DFT results

At the r2SCAN+rVV10 with HSE06 band edges level, HfN(100) on a cubic HfO$_{2}$(111) substrate (remark: this method failed a lab check: a barrier's change between two metals on one substrate) shows a Φ$_{Bn}$ of 0.332 eV and a Φ$_{Bp}$ of 5.10 eV. According to r2SCAN+rVV10 with HSE06 band edges, Ti$_{2}$AlC(0001) on a MgO(100) substrate (remark: this method failed a lab check: a barrier's change between two metals on one substrate) has a Φ$_{Bn}$ of 2.32 eV and a Φ$_{Bp}$ of 4.37 eV. At the r2SCAN+rVV10 with HSE06 band edges level, Hf$_{3}$AlN(001) on a hexagonal GaN(0001)A substrate, lattice match 3 (remark: this method failed a lab check: a barrier's change between two metals on one substrate) shows a Φ$_{Bn}$ of 0.899 eV and a Φ$_{Bp}$ of 2.30 eV. According to r2SCAN+rVV10 with HSE06 band edges, RbCaF3 (100) on a K2PtCl4 (001) substrate has a barrier height for holes going from RbCaF$_{3}$ to K$_{2}$PtCl$_{4}$ of -3.01 eV and a barrier height for electrons going from K$_{2}$PtCl$_{4}$ to RbCaF$_{3}$ of 2.64 eV. According to r2SCAN+rVV10, CuSe$_{2}$(101) on top of cubic PbTiO$_{3}$(100) (remark: this method failed a lab check: work of separation) has a work of separation (WoS) of 0.498 J m-2. At the r2SCAN+rVV10 with HSE06 band edges level, single-layer GeSe supported on Nb(110) (remark: the sheet didn't stay whole; this method failed a lab check: a barrier's change between two contacts, against spectra) shows a Φ$_{Bn}$ of 0.925 eV and a Φ$_{Bp}$ of 0.945 eV. At the r²SCAN level, Mn3Fe2B2 in I41/amd shows a crystal density of 7.08 g/cm^3, a cohesion energy of 4.66 eV/atom and an electronic density of states at the Fermi level N(E$_{F}$) of 0.474 per eV per atom. At the r2SCAN+rVV10 with HSE06 band edges level, single-layer HfSe$_{2}$ supported on NbS$_{2}$ (remark: this method failed a lab check: a barrier's change between two contacts, against spectra) shows a Φ$_{Bn}$ of 1.16 eV and a Φ$_{Bp}$ of -0.0214 eV.